DFT (r2SCAN) gives C4 Mo1 Nb1 Si2 in P3m1 (P3m1-ordered, unlike-pair fraction 10%) an E − E(P3m1 order, 40% unlike pairs) of -108.3 meV per atom.
hybrid DFT (HSE06) predicts that C4 Si1 Ta2 Ti1 in P3m1 (P3m1-ordered, unlike-pair fraction 30%) (remark: doubtful: it includes the strain energy of another functional's geometry) has an E − E(P3m1 order, 40% unlike pairs) of -12.30 meV per atom.